Calculated properties

| Formula | Case | Functional | Work function φ [eV] |
|---|---|---|---|
| O3 Sc2 | (0001) surface slab, t ≈ 7 Å, outermost O atoms replaced with S | DFT (PBEsol) | 5.64 |